Al₇N₂P₅ (No. 119), lattice fixed to that of Ga₇N₂P₅ | HSE06 hybrid DFT | absorption edge at α = 10 μm⁻¹: 3.393 eV | reflectivity R(λ = 589 nm): 23.77 % | index of refraction n for 589 nm light: 2.901 | index of refraction n for 193 nm light: 2.402 | imaginary refractive index (193 nm): 2.999